DFT results

Ba2Ca2As2O [I4/mmm] by DFT-PBEsol => mean electron mass 0.14 m_e
ordered HfIn0.5Ga0.5 [P4/mmm] by MS2 => energy of formation -0.38 eV/atom
SrAl4S7 [C2/c], +1% uniaxial strain along [010] by DFT-PBEsol => volume 24.0 Å³/atom
Au2Tl2I3Br5 [P1], +1.5% biaxial strain in the (001) plane by r2SCAN+rVV10 => lattice constant a 7.966 Å, lattice constant b 8.025 Å, lattice constant c 8.442 Å, density 6.199 g/cm³, mean distance to the nearest neighbour 2.659 Å, shortest distance from Tl to its first shell of neighbours 3.366 Å
ordered AlP0.5Sb0.5 [P3m1], -3% uniaxial strain along [11-20] by DFT-r2SCAN => energy relative to the unstrained cell 7.826 meV/atom, uniaxial stress, positive in tension -3.419 GPa
AuAg5 [P4/mmm] by DFT-r2SCAN => density of states within about 0.2 eV of the Fermi level 0.265 states/eV per atom, Drude plasma energy (mean over directions) 8.896 eV, Drude plasma energy (in the basal plane) 9.237 eV, Drude plasma energy (along c) 8.170 eV, resistivity times mean free path, ρλ (mean over directions) 8.867 10⁻¹⁶ Ω m², resistivity times mean free path, ρλ (in the basal plane) 8.196 10⁻¹⁶ Ω m²
BaRuP [P4/nmm], on the lattice of SrRuP by DFT-HSE06 => density of states within about 0.2 eV of the Fermi level 0.575 states/eV per atom
HfZr2RuN4 [P-6m2], on the lattice of HfZr2TiN4 by DFT-r2SCAN => mean distance to the nearest neighbour 2.230 Å, mean distance from the Ru site to its 6 nearest neighbours 2.219 Å
ZrNbFe2 [P4/mmm] by DFT-PBEsol => elastic constant C12 128.8 GPa, elastic constant C13 137.8 GPa, elastic constant C33 285.8 GPa, elastic constant C44 48.44 GPa, largest spin moment on one atom 0.783 μB, Poisson's ratio (Hill average) 0.360
PtCu2Al [P2/m] by DFT-PBEsol => bulk modulus 182 GPa
AgCuZnGeS4 [I-4] by DFT-PBEsol => hole mass (harmonic mean over directions) 0.205 m_e, shear modulus (Hill average) 27.51 GPa, Young's modulus (Hill average) 73.84 GPa, elastic constant C11 99.65 GPa, elastic constant C12 65.74 GPa
CdSn2Se2Te [P3m1], +3% biaxial strain in the (0001) plane, other dimensions held by DFT-r2SCAN => energy relative to the unstrained cell 15.57 meV/atom, mean in-plane stress, positive in tension 2.732 GPa
H3F2 [P1], at 6 GPa by r2SCAN+D3(BJ) (remark: without LO-TO splitting) => top optical phonon 4488 cm-1
TiZnBi [I4/mmm], +1.8% shear strain between [110] and [001] by DFT-HSE06 => calculated band gap 0.00 eV
MgSn2Se3 [P-3m1] by MACE-MPA-0 (machine-learned potential) => volume 25.7 Å³/atom
ZrAuCuIn [F-43m] by HSE03 => calculated band gap 0.00 eV